DFT results

SnPbCdO2Cl2 [Cm, monoclinic] by BEEF-vdW (remark: doubtful) -> m$_{h}$* (harmonic average over directions) 2.385 m0
BaPb2S3 [Immm] by GGA-PBEsol (remark: doubtful) -> m$_{h}$* (harmonic average over directions) 0.312 m0
PbCd3TeSSe2 [Cm, monoclinic] by HLE17 -> m$_{h}$* (harmonic average over directions) 1.008 m0
CsVOBr$_{3}$Cl [P1] by r2SCAN+rVV10 (remark: doubtful: two programs disagree under rVV10) -> m$_{h}$* (harmonic average over directions) 2.773 m0
ZnGe$_{3}$O$_{4}$ [Pmm2] by DFT-LDA -> m$_{h}$* (harmonic average over directions) 0.709 m0
Cu$_{2}$MnZrTe$_{4}$ [Fmm2] by HSE (remark: doubtful) -> m$_{h}$* (harmonic average over directions) 0.722 m0
CsK$_{2}$In$_{2}$I$_{5}$ [C2/m] by GGA-PBEsol -> m$_{h}$* (harmonic average over directions) 1.503 m0, isotropic shear modulus μ (Hill approximation) 5.68 GPa, VRH Young's modulus 14.94 GPa, highest Γ-point phonon frequency of the simulation cell 112.2 1/cm, mixing energy relative to Cs$_{3}$In$_{2}$I$_{5}$ and K$_{3}$In$_{2}$I$_{5}$ in the C2/m structure 3.535 meV atom⁻¹, VRH Poisson's ratio 0.316
CaMg2Al2Se6 [P1] by r²SCAN -> m$_{h}$* (harmonic average over directions) 1.521 m0, highest Γ-point phonon frequency of the simulation cell 383.4 1/cm